First-principles data

When Mg3Ru2O7 (No. 12) is calculated with DFT (r2SCAN) (remark: the magnetic order is undecided), the largest atomic magnetic moment is 0.88 Bohr magnetons and the saturation magnetisation μ_0M_s is 0.00 T.
When Hf36RuSn18P17 (P-3m1) (no spin) is calculated with DFT (r2SCAN), the formation energy from the elements is -0.8 eV per atom.
We ran G0W0 with spin-orbit coupling on ZnBeO2 (No. 122) and found that its calculated Eg is 5.5 eV.
When a single silicon impurity atom in ScHf6N (No. 15) is calculated with DFT (r2SCAN), the ΔH_sol(Si) is -0.46 eV, the Si solution enthalpy at saturation is 1.90 eV and the lattice volume change per dissolved silicon atom is -11.6 Å³.